Simulation summary

formula  space group  method  remark  magnetic moment per atom [μ_B/atom]
Ta7S12  C2/m  r2SCAN+rVV10  the magnetic order is undecided  0.0
HfMgN2  R-3m  DFT (PBEsol)  -  0.0
Zn5S3F4  C2221  r2SCAN+rVV10  -  0.0
Cd5Au3  I4/mcm  DFT (r2SCAN)  -  0.0
TiAlLaBaO6  P4mm  DFT (r2SCAN)  -  0.0
Cu8WTi7P12  Pm  DFT (r2SCAN)  -  0.0
Mg5(HAsO4)2(AsO4)2·10H2O  P-1  hybrid DFT (HSE06)  -  0.0
TiHfSb  I4/mmm  DFT (r2SCAN)  -  0.0
MoWTe4  Pmmn  vdW-DF-cx  -  0.0
Hf3CaO7  Cmcm  hybrid DFT (HSE06)  -  0.0
In2Zr2Si3Te  Cmcm  r2SCAN+rVV10  -  0.0
ZnV3O8  C2/c  r2SCAN+U  -  0.1
B-V2O5  C2/c  r2SCAN+rVV10  -  0.0
K3SbO3  P213  r2SCAN+rVV10  -  0.0
sodium disilicate  Cmme  DFT (r2SCAN)  -  0.0
InGeSe3  P-31m  r2SCAN+rVV10  -  0.0
SnTi16Sr15O48  Fmm2  hybrid DFT (HSE06)  -  0.0
InPt5Hf  P4/mmm  DFT (LDA)  -  0.0
Cd3Ni2Ti  Fd-3m  DFT (r2SCAN)  -  0.0
Sr3Ba6Na4Rb2Te12  P-3m1  rev-vdW-DF2  -  0.0
AlCuGeSiP4  I-4  DFT (r2SCAN)  -  0.0
MgAgGe22O47  Pm  DFT (r2SCAN)  -  0.0
CoCuTe2  P3m1  r2SCAN+rVV10  -  0.1
C14 Co3W2Si  -  DFT (r2SCAN)  the magnetic order is undecided  0.1